Calculated properties

Zr4Cu3As8 (P-42m) by r2SCAN -> E_form -0.74 eV atom⁻¹
Y2SiS (I41/amd) by r2SCAN -> E_form -1.62 eV atom⁻¹
MnPdTe4 (C2/m, #12) by r2SCAN+rVV10 -> atomic volume 25.4 Å³ per atom
TiSnO4 (P-42_1m, #113), (110) surface, slab: large by the study of adsorption in HSE06 (starting from r2SCAN's structures) -> E_ads of CO (HSE06) -0.44 eV
CoNiSb6 (C2/m, #12) by r2SCAN -> net spin moment 0.00 μB/atom
K2Na5 (C2/c, #15) by r2SCAN -> ρ_calc 0.96 g/cm^3, energy above the lowest-energy combination of other phases 29 meV per atom, cohesive energy 0.99 eV atom⁻¹, total density of states (TDOS) at EF 0.53 per eV per atom
Na2B2Se7 (C2/c, #15) by r2SCAN -> bulk modulus K 21 GPa
BaPdGe3 (I4mm, #107), (112) surface by r2SCAN -> surface energy per unit area 0.73 J m-2
NaSr22BiZr4O32 (Amm2, #38) by a learned potential, on a structure that the potential relaxed and DFT didn't -> V_MLIP (MLIP-relaxed geometry, not DFT-relaxed) 17.08 Å³ per atom, E_f (MLIP energy and geometry, not DFT-relaxed) -3.133 eV atom⁻¹, energy relative to competing phases from a machine-learning potential, on a geometry optimized with the potential but not with DFT 39 meV per atom
Cd4BeTe5 (R3m, #160) by HSE06 -> calculated band-gap energy 1.78 eV
K2GeTe4 (P21/c), (110) surface by r2SCAN+rVV10 -> surface energy per unit area 0.24 J m-2
LaSiO (P4/nmm, #129), (102) surface by r2SCAN (remark: perhaps lowered by a distortion) -> surface energy per unit area 0.23 J m-2
Ba3Pd4P4 (Pmmm, #47) by r2SCAN -> atomic volume 21.7 Å³ per atom
Mg2SnGe(SO4)6 (R3, #146) by r2SCANh -> calculated smallest valence-to-conduction band separation at the same k-point 4.94 eV, calculated Eg^SOC 4.93 eV, ρ_calc 3.15 g/cm^3, energy above the lowest-energy combination of other phases -14 meV per atom
K2WSe4 (potassium tetraselenotungstate) (Pnma, #62) by DD-r2SCANH with spin-orbit coupling -> DD-r2SCANH minimum direct gap minus fundamental gap 0.00 eV
Ta5W (C2/m, #12) by r2SCAN -> modulus of rigidity 73 GPa, Young's modulus 198 GPa
Mn3Ni9Ga3Al (P4/mmm, #123) by r2SCAN -> max. atomic moment 3.63 μ_B, μ0M 0.95 T, magnitude of the spin polarization at the Fermi level 4 %, FM stabilisation energy against the most favourable competing order 25 meV per magnetic atom
CaAg4Zn7In4Te16 (I-4, #82), spin-restricted by HSEsol -> calculated band-gap energy 1.54 eV
Sc2Mg5In (Amm2) by r2SCAN -> bulk modulus K 51 GPa
CsHgSbSe3 (Cmc2_1, #36), spin-restricted by HSEsol -> E_form -0.61 eV atom⁻¹
LiMgAg3 (P4/mmm), (110) surface by r2SCAN -> WF 3.90 eV
TiVGaN (P6_3mc, #186) by r2SCAN -> calculated band-gap energy 0.00 eV
ordered MgSe0.2S0.8 (I4/mmm, #139) by EOM-CCSD -> mean F-center absorption energy (EOM-CCSD) 3.44 eV, EOM-CCSD energy of the lowest component of the F-centre absorption band 3.44 eV, F-band splitting from EOM-CCSD 0.00 eV
In2TeS (P3m1) by rev-vdW-DF2 -> atomic volume 37.3 Å³ per atom
GaSb3O6 (Cmc2_1, #36), (010) surface by r2SCAN+rVV10 (remark: the crystal distorts in a learned potential) -> electron affinity at the semilocal level 2.98 eV, IE (semilocal DFT) 6.26 eV
CoNi3Si8 (Pm-3m, #221) by RPBE (remark: on (111)) -> RPBE electric double-layer capacitance 14.0 μF/cm², PZC (RPBE) -0.04 V
Ga2Te3 (digallium tritelluride) (Cc, #9), neutral gallium vacancy (VGa), gallium chemical potential at its upper limit by r2SCAN+rVV10 -> ΔEf 1.94 eV
jagüéite (Cu2Pd3Se4) by r2SCAN+rVV10 -> bulk modulus K 80 GPa
Rh3SnB (I4/mcm, #140) by r2SCAN -> net spin moment 0.00 μB/atom
Mn2ZnN (Cmcm) by r2SCAN -> E_form -0.39 eV atom⁻¹
Y2Al (Pnma, #62) by r2SCAN -> net spin moment 0.00 μB/atom
Fe3Pd13 (Amm2, #38) by r2SCAN -> atomic volume 14.6 Å³ per atom